tetragonal magnesium rhodium silicide Mg2Rh2Si (space group P4/mbm), (100) face, 6.1 Å film / DFT-PBEsol / D(E) averaged from about 0.2 eV below to about 0.2 eV above EF 0.646 states/eV per atom
Y3Co2Zn (space group P4/mmm) / DFT-PBEsol / D(E) averaged from about 0.2 eV below to about 0.2 eV above EF 0.637 states/eV per atom / spin polarization P close to the Fermi level 1.16 % / maximum spin magnetic moment on a single atom 0.552 μ_B
tetragonal intermetallic FePt8 (space group I4/mmm), (100) face, 8.3 Å film / PBEsol+DMFT / largest lasting magnetic moment of any d shell in the paramagnetic regime 2.973 μ_B / largest instantaneous d-shell magnetic moment 3.103 μ_B
W2CrSe4Te2 (space group P3m1), neutral Cr vacancy, 36-atom cell / mBEEF (remark: doubtful: the moment doesn't fit the electron count, so bands are partly filled on this k-mesh) / net spin magnetic moment per cell 7.366 μ_B / maximum spin magnetic moment on a single atom 2.978 μ_B